InNb₃O₉ in P2₁ by r²SCAN → E_f -2.66 eV/atom